Calculated properties

crystal	space group	method	result
Tl6TeS2	#157	r2SCAN+rVV10 shifted to the HSE06 gap	calculated absorption onset energy minus bandgap 0.20 eV; optical absorption edge at 10 μm⁻¹ (direct transitions only) 1.77 eV; direct absorption coefficient at 589 nm 34 per μm; limiting efficiency of a 0.5-micrometre-thick solar cell based on the direct absorption spectrum 26.6 %
ZrB12	#225	r2SCAN	abs. cross section per particle volume (small sphere in water, 400–700 nm) 20 μm²/μm³; abs. cross section per particle volume (small sphere in water, 700–1350 nm) 10 μm²/μm³